DFT results

| Compound | Symmetry | System | Theory | Remark | Result |
|---|---|---|---|---|---|
| Bi1 Ir1 Sb1 | P2_1/c, monoclinic | - | DFT-HSE06 | doubtful: the gap is so narrow that the bands may be inverted | electron effective mass m* 0.25 m_e |
| Al5 In1 P6 | C222, orthorhombic | neutral aluminum vacancy (site 2 of 3), 24-atom supercell | DFT-HSE06 | - | calculated energy gap between occupied and unoccupied states 0.000 eV |
| Mg4Se3S | R3m | - | PET-MAD-S 1.6 (machine-learned potential) | - | elastic Debye temperature θ_D 187.6 K |
| Ir2 Ni8 Zn1 | C2/m, monoclinic | platinum-on-iridium substitution, 1-in-6 replacement | DFT-PBEsol | - | substitutional energy -0.07 eV |
| (010)-oriented ordered In0.5Al0.5P0.5Sb0.5 surface | Cc, monoclinic | 4.2 Å slab | DFT-HSE06 | - | nearest-neighbor distance averaged over all atoms 2.446 Å; slab thickness between the outermost nuclei 3.267 Å; smallest interatomic separation 2.294 Å |
| (110)-oriented Mg3 Pd2 Pt1 surface | P4/mmm, tetragonal | 12.7 Å slab | MS-B86bl | - | work function Φ 3.98 eV |
| K2NaInI4 | P2/m | Br substituting for I (next to 1 In, 3 K and 2 Na), 12.5% Br | DFT-HSE06 | - | calculated widest band gap in the vicinity of the Fermi level 3.486 eV; calculated energy gap between occupied and unoccupied states 3.486 eV |
| YScCu2 | P4/mmm | (110) surface, 7.0 Å film | DFT-HSE06 | - | calculated VBM–CBM gap 0.00 eV |
| (010)-oriented Bi1 Sc5 surface | Cmmm, orthorhombic | 13.9 Å slab | DFT-r2SCAN | - | work function Φ 3.61 eV |
| Al1 Na1 P2 Se6 | C2, monoclinic | - | rVV10 | without LO-TO splitting | highest optical phonon frequency at Γ 443 cm^-1 |
| K1 P2 Rb3 Zn1 | R3m, rhombohedral | - | DFT-PBEsol | - | E_form -0.35 eV per atom |
| Br2 Cl4 K2 Mn1 | I4/mmm, tetragonal | - | r²SCAN+rVV10 | - | calculated widest band gap in the vicinity of the Fermi level 0.664 eV; calculated energy gap between occupied and unoccupied states 0.664 eV |
| ordered In0.5Ga0.5S0.5Te0.5 | - | mercury-on-gallium substitution in a sheet, 1-in-9 replacement | r²SCAN+rVV10 | doubtful | work function Φ 5.69 eV |
| ZnGeO3 (zinc metagermanate) | Pnma, orthorhombic | selenium-on-zinc substitution, 1-in-8 replacement | DFT (LDA) | doubtful: it includes the strain energy of another functional's geometry | substitutional energy 4.94 eV |
| ordered Ba0.25Sr0.75O2 | Fmmm, orthorhombic | - | DFT-r2SCAN | doubtful | electron effective mass m* 0.74 m_e |
| Ag2 Au8 Cr1 | P-1, triclinic | - | DFT-PBEsol | not the ground state; without LO-TO splitting | highest optical phonon frequency at Γ 187 cm^-1 |